{"formula": "FeGa2Te4", "sg": "P-42m", "case": "-2.4% [001] uniaxial strain", "xc": "WC", "remark": "not the ground state", "density of states within about 0.2 eV of the Fermi level [states/eV per atom]": 0.346, "spin polarisation near the Fermi level [%]": -77.00, "largest spin moment on one atom [μB]": 3.048}
{"formula": "In4Al2N3Sb3", "sg": "P3m1", "xc": "HSE06 hybrid DFT", "remark": "doubtful: it includes the strain energy of another functional's geometry", "formation energy [eV/atom]": 0.14}
{"formula": "ScZrSi4", "sg": "F-43m", "xc": "DFT (PBEsol)", "Drude plasma energy (mean over directions) [eV]": 5.286, "resistivity times mean free path, ρλ (mean over directions) [10⁻¹⁶ Ω m²]": 9.327, "Poisson's ratio (Hill average)": 0.482, "longitudinal speed of sound in a polycrystal [km/s]": 5.357, "transverse speed of sound in a polycrystal [km/s]": 1.006, "elastic Debye temperature [K]": 138.5}
{"formula": "InGaSeTe", "sg": "P3m1", "case": "-0.5% biaxial strain in the (0001) plane", "xc": "DD-r2SCANH+SOC", "calculated band gap [eV]": 1.00}
{"formula": "Ti2AlC", "sg": "R-3m", "xc": "WC", "density of states within about 0.2 eV of the Fermi level [states/eV per atom]": 0.381, "mean Fermi velocity [10⁵ m/s]": 3.879}
{"formula": "InGaB2As4", "sg": "Amm2", "xc": "DFT (PBEsol)", "density [g/cm³]": 5.543, "mean distance to the nearest neighbour [Å]": 2.230, "lattice constant a [Å]": 3.688, "lattice constant b [Å]": 7.400, "lattice constant c [Å]": 11.11, "mean distance from the As site to its first shell of neighbours [Å]": 2.218}
{"formula": "NiAg", "sg": "R-3m", "xc": "EAM (force field)", "volume [Å³/atom]": 14.5}
{"formula": "InGaPAs", "sg": "P2221", "xc": "HSE06 hybrid DFT", "volume [Å³/atom]": 24.2}
{"formula": "CaPbHf2O6", "sg": "Imm2", "case": "(100)-plane biaxial strain: +2%", "xc": "SevenNet-0 (machine-learned potential)", "volume [Å³/atom]": 13.9}
{"formula": "Be2ZnCdSe4", "sg": "Pc", "xc": "DFT (PBEsol)", "calculated smallest direct gap [eV]": 2.151}
{"formula": "TiIrRhGa", "sg": "I-4m2", "xc": "DFT (PBEsol)", "bulk modulus [GPa]": 238}
{"formula": "ordered ScTe0.5Se0.5", "sg": "R-3m", "xc": "PET-OMat-S (machine-learned potential)", "formation energy [eV/atom]": -1.37}